B1WC run on NaPtPS4 (I4/mcm), at 1.5 GPa finished: calculated smallest direct gap = 2.783 eV
HSEsol run on YScCu₂O₂S₂ (P4mm, no. 99) finished: calculated smallest direct gap = 2.550 eV
MN15 run on NaAgYInI₆ (R3, no. 146) finished: calculated smallest direct gap = 4.757 eV
HSE06 run on ordered Hg₀.₂₅Zn₀.₇₅S (R3m, no. 160) finished: calculated smallest direct gap = 1.863 eV
HSE06 run on CdN₆ (C2, no. 5) finished: calculated smallest direct gap = 4.158 eV
QSGW run on In₂GaF₅ (I4mm, no. 107) finished: calculated smallest direct gap = 5.735 eV
HSE06 run on Ruddlesden–Popper Sr₃Ti₂O₇ (I4/mmm, no. 139) finished: calculated smallest direct gap = 3.750 eV
r²SCANh run on Sb₂Se₂Te (R3̄m, no. 166), -1% strain applied along the [0001] axis finished: calculated smallest direct gap = 0.612 eV
HISS+SOC run on GaAl₄N₂P₃ (I4̄m2, no. 119) finished: calculated smallest direct gap = 0.959 eV
HSE06 run on LiCa₄Al₃N₆ (Im3̄m, no. 229) finished: calculated smallest direct gap = 1.144 eV, shear modulus (Hill average) = 36.97 GPa, Young's modulus (Hill average) = 93.64 GPa, elastic constant C11 = 120.3 GPa, elastic constant C12 = 40.02 GPa, elastic constant C44 = 35.01 GPa
PBEsol run on Cs2AgAuTiS4 (C222), at 2 GPa finished: calculated smallest direct gap = 1.722 eV
B3PW91 run on CuSbTe (C2/c, no. 15), lattice parameters set to AuSbTe values finished: calculated smallest direct gap = 1.146 eV
HSE06 run on PbZn₂SeTe₂ (Cm, no. 8) finished: calculated smallest direct gap = 2.304 eV
HSE06 run on Ag₂GeSTe₂ (Cmc2₁, no. 36) finished: calculated smallest direct gap = 0.867 eV
HSEsol run on chalcopyrite silver aluminum telluride finished: calculated smallest direct gap = 1.953 eV [measured: band gap 2.2 eV (chalcopyrite)]
PBEsol+D3 run on Ba4Ge3O10 (I4/mmm), +0.75% uniaxial strain along [110] finished: calculated smallest direct gap = 0.636 eV